amorphous InGaZnO4 of low density (5.53 g/cm³), O atom (bonded to 2 In and 1 Zn at 1.87 to 2.08 Å), defect-free, quenched sample 6 by r2SCAN (remark: such values missed their lab check; a learned potential made the glass) → ¹⁷O QCC (C_Q) 4.54 MHz, quadrupolar asymmetry 0.83
hydroxylated α-cristobalite SiO₂(101) (single silanols, 4.9 OH/nm²), C atom (in a molecule with no bond to the surface; bonded to 2 H, N and C; one of 8 alike) of intact adsorbed Hf(NEt2)4, surface coverage 0.61 nm⁻² by PBEsol ΔSCF on r2SCAN+rVV10 geometries (remark: not checked against measurements; at best metastable, as a reacted form is lower) → core-level C 1s binding-energy shift (relative to C bonded to 2 H, N and C in gaseous Hf(NEt2)4) 0.37 eV